Calculated properties

Si(100)-(2×1), with one H on each dimer atom, etch step (*Si)2(*SiH)Si• + CF4(g) → (*Si)2(*SiH)SiF + CF3(g) (the dangling bond taking F from CF4), 1.18 nm² cell by r2SCAN+rVV10 -> Si-F distance at the transition state (a bond that the reaction forms) 2.03 Å, fluorine–carbon separation in the transition state for the bond that breaks 1.70 Å, lower bound on the imaginary frequency of the transition state 682 cm⁻¹
α-cristobalite SiO$_2$(101) with 4.9 Si-CH$_3$ per nm², etch step (*O)3Si(CH3) + HF(g) + HF(g) → (*O)3SiF + CH4(g) + HF(g) (HF replacing CH3, with a second HF as the proton's relay), in-plane cell area of 1.63 nm² by r2SCAN+rVV10 -> Si-F distance at the transition state (a bond that the reaction forms) 2.08 Å, F-H distance at the transition state (a bond that the reaction forms) 1.17 Å, C-H distance at the transition state (a bond that the reaction forms) 1.28 Å, transition-state F-H bond length, shorter of the two bonds broken 1.12 Å, F-H distance at the TS (longer of the two bonds cleaved) 1.31 Å, silicon–carbon separation in the transition state for the bond that breaks 2.06 Å